According to HISS, the $\mathrm{W_{i}}$ defect in monoclinic hafnium(IV) oxide (net spin 1 μB at charge +3 and 0 μB at charge +2) (remark: the host also self-traps holes; from an extrapolated curve; such barriers missed their lab check, and real ones can be far lower) has a classical capture barrier from the configuration-coordinate curves (hole capture at charge +2) of 2.29 eV.